r²SCAN gives In3GaAlSb5 in R3m a heat of formation of -0.2 eV atom⁻¹.
SCAN gives Mo2IrNi in P4/mmm (remark: doubtful: it includes the strain energy of another functional's geometry) a heat of formation of -0.2 eV atom⁻¹.
SCAN+rVV10 gives In2Ga4P3Bi3 in P3m1 (remark: doubtful: it includes the strain energy of another functional's geometry) a heat of formation of -0.1 eV atom⁻¹.
rVV10 predicts that CaBa2Br6 in R-3m has a heat of formation of -2.4 eV atom⁻¹.
RPA@r2SCAN gives Ni3Sb in Pm-3m a heat of formation of -0.1 eV atom⁻¹. Measurements on Ni3Sb (δ, Pmmn) find a formation enthalpy of -75.3 kJ/mol, or -0.195 eV/atom.
HSE predicts that CaRhGeSi2 in I4mm has a heat of formation of -0.7 eV atom⁻¹.
r²SCAN gives Ti3Se3S2Te in P1 (remark: doubtful: it includes the strain energy of another functional's geometry) a heat of formation of -1.3 eV atom⁻¹.
GGA-PBEsol gives CaLaRu4P4 in Cmmm (remark: doubtful: it relaxed to a cell whose proportions differ from the given one's by over 8%) a heat of formation of -1.0 eV atom⁻¹.
MACE-MPA-0 (machine-learned potential) gives Pb2TiSnO6 in P4mm a heat of formation of -2.0 eV atom⁻¹.
SevenNet-l3i5 (machine-learned potential) predicts that cubic antiperovskite Sr3GeO has a heat of formation of -1.4 eV atom⁻¹.
TPSS predicts that Si3Sn in Pm-3m has a heat of formation of 0.6 eV atom⁻¹.
HSE gives LaIrCu in P-6m2 (remark: doubtful: it includes the strain energy of another functional's geometry) a heat of formation of -0.4 eV atom⁻¹.
GGA-PBEsol predicts that CdPo in F-43m has a heat of formation of -0.2 eV atom⁻¹.
MACE-MPA-0 (machine-learned potential) gives BaIrGe3 in I4mm a heat of formation of -0.5 eV atom⁻¹.
PET-MAD-S 1.6 (machine-learned potential) predicts that YRh2Ga3 in P6/mmm has a heat of formation of -0.9 eV atom⁻¹.
HSE predicts that LaAuAlSi2 in I4mm has a heat of formation of -0.6 eV atom⁻¹.
vdW-DF-cx predicts that Mg3Sc4Ir in P4/mmm (remark: doubtful: it includes the strain energy of another functional's geometry) has a heat of formation of -0.3 eV atom⁻¹.
r²SCAN gives Pb6SSe5 in C2/m a heat of formation of -0.7 eV atom⁻¹.
BLYP predicts that ilmenite-type ZnGeO3 (remark: doubtful: it includes the strain energy of another functional's geometry) has a heat of formation of -1.5 eV atom⁻¹.
HSE gives LuBrI2 in P2_1/m (remark: doubtful: it includes the strain energy of another functional's geometry) a heat of formation of -1.7 eV atom⁻¹.
rSCAN gives ZrGeO4 in Cmmm a heat of formation of -2.7 eV atom⁻¹.
GGA-PBEsol predicts that TaW3N4 in Cmm2 has a heat of formation of -0.6 eV atom⁻¹.
GGA-PBEsol predicts that InBiO2 in P6_3/mmc has a heat of formation of -1.3 eV atom⁻¹.
r²SCAN predicts that B2 PdAl in Pm-3m has a heat of formation of -0.9 eV atom⁻¹. When PdAl (phase not stated) is measured, the formation enthalpy is -180 kJ/mol.